{"formula": "intermetallic NbVMo₂", "sg": "Fm3̄m, no. 225", "case": "neutral Nb vacancy, calculated in a cell of 32 atoms", "xc": "r²SCAN", "average outward displacement of the defect's nearest neighbors [angstrom]": -0.104, "maximum host-atom displacement [angstrom]": 0.104}
{"formula": "In7GaSe8", "sg": "Cm", "case": "sheet, 2 layers", "xc": "HSE06+D3(BJ)", "electron effective mass m* [m_0]": 0.17}
{"formula": "Heusler AlPd₂Ti", "sg": "Fm3̄m, no. 225", "case": "(110) slab, slab thickness = 6.6 Å", "xc": "HISS", "remark": "doubtful", "electronic density of states near the Fermi level (within about 0.2 eV) [states/eV per atom]": 0.327}
{"formula": "HfCoAl2", "sg": "Cmcm", "case": "(001) surface, 9.9 Å film", "xc": "HISS", "calculated bandgap [eV]": 0.00}
{"formula": "cadmium manganese bromide CdMn₂Br₆", "sg": "P3̄1m, no. 162", "case": "two-dimensional structure, layer count 2", "xc": "HISS", "electron effective mass m* [m_0]": 0.41}
{"formula": "ZnHg₄Se₂Te₃", "sg": "R3m, no. 160", "xc": "r2SCAN+rVV10", "remark": "doubtful: it includes the strain energy of another functional's geometry", "formation enthalpy [eV/atom]": -0.23}
{"formula": "intermetallic ThIrAl", "sg": "P6̄2m, no. 189", "case": "(101̄0) slab, slab thickness = 12.3 Å", "xc": "r²SCAN", "mean NN distance [angstrom]": 2.735, "film thickness measured between the outermost atomic centers [angstrom]": 11.12, "minimum interatomic distance [angstrom]": 2.568}
{"formula": "Ti4Pt3NiGe4", "sg": "R3m", "xc": "vdW-DF2", "calculated largest energy gap near the Fermi level [eV]": 0.848, "calculated electronic gap between occupied and empty levels [eV]": 0.848}
{"formula": "intermetallic La₅Cu₂Bi", "sg": "I4/mcm, no. 140", "case": "Pb-for-Bi substitution, 1-in-4 replacement", "xc": "mTASK", "electronic density of states near the Fermi level (within about 0.4 eV) [states/eV per atom]": 0.866}
{"formula": "L21 GaCo₂Ti", "xc": "PBEsol+DMFT", "maximum PM-phase persistent d-shell moment [μB]": 0.357, "maximum equal-time d-shell moment [μB]": 1.576}
{"formula": "W4Mo4Cr", "sg": "Fmmm", "case": "(010) surface, 18.7 Å film", "xc": "HSE06", "electronic density of states near the Fermi level (within about 0.2 eV) [states/eV per atom]": 0.438}
{"formula": "Ga2Al3As3Sb2", "sg": "Imm2", "case": "(100) surface, 4.1 Å film", "xc": "MS-B86bl", "conduction band minimum below the vacuum level [eV]": 3.73}
{"formula": "intermetallic SrCa₃Ru₂Ga₂", "sg": "Cm, no. 8", "xc": "PET-OMAD-S (machine-learned potential)", "shear modulus (VRH average) [GPa]": 19.04, "VRH Young's modulus [GPa]": 49.20, "maximum phonon frequency at Γ (simulation cell) [cm⁻¹]": 269.2, "alloy formation enthalpy from the R3m parent compounds Sr₂RuGa and Ca₂RuGa [meV per atom]": -1.016, "Poisson's ratio (Voigt–Reuss–Hill average)": 0.292, "isotropic aggregate VP [km/s]": 4.054}
{"formula": "intermetallic MgScNiCu", "sg": "F4̄3m, no. 216", "case": "(110) slab, slab thickness = 6.6 Å", "xc": "r²SCAN", "workfunction [eV]": 3.78}
{"formula": "ordered Rb₀.₆Li₀.₄I", "sg": "Immm, no. 71", "xc": "r²SCAN", "formation enthalpy [eV/atom]": -1.69}
{"formula": "barium tantalum tin oxide Ba₃TaSn₂O₉", "sg": "P2/m, no. 10", "case": "neutral Ba vacancy (site 1 of 2), calculated in a cell of 30 atoms", "xc": "r²SCAN", "average outward displacement of the defect's nearest neighbors [angstrom]": 0.093, "maximum host-atom displacement [angstrom]": 0.198}